a 6-atom Bi cluster on Si(111), with one CH3 on each top Si atom, lowest form found, unreacted with the surface / PBEsol (remark: the same calculation in r2SCAN+rVV10 missed its lab check) / binding energy per atom against isolated adatoms (positive if bound): 2.35 eV / energy to detach one atom as an isolated adatom: 2.92 eV / binding energy per atom against free atoms (positive if bound): 2.40 eV / energy to split into adsorbed clusters of 4 and 2 atoms: 1.51 eV / energy to split into adsorbed clusters of 3 and 3 atoms: 3.06 eV
Mg_2 on α-Al₂O₃(0001) with 15.3 μ-OH per nm² (hydroxylated surface), most stable configuration found, no reaction with the surface / r2SCAN+rVV10 (remark: this method missed its lab check) / binding energy per atom against isolated adatoms (positive if bound): -0.03 eV / energy to detach one atom as an isolated adatom: -0.06 eV / energy per atom relative to the bulk metal: 1.32 eV / binding energy per atom against free atoms (positive if bound): 0.50 eV
adsorbed Mn cluster of size n = 6 on an isolated MoS₂ monolayer with a 1/16 fraction of S vacancies in its top S plane, most stable configuration found, no reaction with the surface / HSE06+D3(BJ)//r2SCAN+rVV10 (remark: the same calculation in r2SCAN+rVV10 missed its lab check; each separated part has a vacancy of its own) / binding energy per atom against isolated adatoms (positive if bound): -1.44 eV / energy to split into adsorbed clusters of 4 and 2 atoms: -1.08 eV
Ni_3 cluster on a 1T-PtSe₂ monolayer, most stable configuration found, no reaction with the surface / rev-vdW-DF2 (remark: the same calculation in r2SCAN+rVV10 missed its lab check; rests on an intact structure that is metastable against reacting with the surface) / binding energy per atom against isolated adatoms (positive if bound): 0.21 eV / energy to detach one atom as an isolated adatom: 0.52 eV / energy per atom relative to the bulk metal: 1.71 eV
4-atom Fe cluster on α-cristobalite SiO₂(101) at 4.9 F nm⁻², most stable configuration found, no reaction with the surface / rev-vdW-DF2 (remark: the same calculation in r2SCAN+rVV10 missed its lab check; rests on an intact structure that is metastable against reacting with the surface) / binding energy per atom against isolated adatoms (positive if bound): 2.21 eV / energy to detach one atom as an isolated adatom: 3.57 eV / energy per atom relative to the bulk metal: 2.66 eV / binding energy per atom against free atoms (positive if bound): 2.37 eV / energy to split into adsorbed clusters of 2 and 2 atoms: 3.60 eV
GaN(10-10)-supported W_5 cluster (bare support), most stable configuration found, no reaction with the surface / PBEsol (remark: the same calculation in r2SCAN+rVV10 missed its lab check; the intact adatom is only metastable; a larger cell may hold a lower, longer shape; rests on an intact structure that is metastable against reacting with the surface) / binding energy per atom against isolated adatoms (positive if bound): 1.52 eV / energy to detach one atom as an isolated adatom: 2.34 eV
Cu_3 on clean Ge(100)-p(2×2) with buckled dimers, most stable configuration found, no reaction with the surface / PBEsol (remark: the same calculation in r2SCAN+rVV10 missed its lab check; an atom lies within the surface; may include a change of the surface itself; includes the cost of raising sunken adatoms to the surface) / binding energy per atom against isolated adatoms (positive if bound): -0.18 eV / energy to detach one atom as an isolated adatom: -0.42 eV
Sb_5 on NH-terminated TiN(111), NH filling every site of the next N layer, most stable configuration found, no reaction with the surface / r2SCAN+rVV10 (remark: this method missed its lab check; the intact adatom is only metastable; an idealized termination) / binding energy per atom against isolated adatoms (positive if bound): 1.83 eV / energy to detach one atom as an isolated adatom: 1.66 eV
Re cluster with 4 atoms on Ir(111), most stable configuration found, no reaction with the surface / PBEsol (remark: the same calculation in r2SCAN+rVV10 missed its lab check) / binding energy per atom against isolated adatoms (positive if bound): 0.89 eV / energy to detach one atom as an isolated adatom: 1.15 eV / energy per atom relative to the bulk metal: 1.59 eV / binding energy per atom against free atoms (positive if bound): 7.20 eV / energy to split into adsorbed clusters of 2 and 2 atoms: 2.10 eV
TiC(100)-supported Fe_4 cluster (bare support), most stable configuration found, no reaction with the surface / RPBE (remark: the same calculation in r2SCAN+rVV10 missed its lab check; a cluster changed between flat and heaped in this method) / binding energy per atom against isolated adatoms (positive if bound): 0.78 eV / energy to detach one atom as an isolated adatom: 1.62 eV / energy per atom relative to the bulk metal: 0.90 eV / binding energy per atom against free atoms (positive if bound): 3.37 eV / energy to split into adsorbed clusters of 2 and 2 atoms: 2.11 eV
3-atom niobium cluster supported on β-Si₃N₄(10-10) bearing 4.5 NH₂ and 4.5 NH per square nanometre, most stable configuration found, no reaction with the surface / PBEsol (remark: the same calculation in r2SCAN+rVV10 missed its lab check; rests on an intact structure that is metastable against reacting with the surface; the flat form isn't level) / binding energy per atom against isolated adatoms (positive if bound): 2.65 eV / energy per atom relative to the bulk metal: 3.17 eV
a 2-atom Co cluster on monolayer MoTe2, lowest form found, unreacted with the surface / HSE06+D3(BJ)//r2SCAN+rVV10 (remark: the same calculation in r2SCAN+rVV10 missed its lab check; an atom lies within the surface; includes the cost of raising sunken adatoms to the surface; a much lower form may have been missed; rests on an intact structure that is metastable against reacting with the surface; the flat form isn't level) / binding energy per atom against isolated adatoms (positive if bound): -0.36 eV / energy to detach one atom as an isolated adatom: -0.72 eV